Simulation summary

1. TiMoReS6 [Cm, monoclinic]: rev-vdW-DF2 mean atomic volume 17.8 Å³/atom